Computed values

Crystal; Symmetry; System; Theory; Substitutional energy [eV]
titanium silicide (Ti5Si3); P63/mcm; sodium on the silicon site, 1 in 12; PET-OMat-S (machine-learned potential); 5.45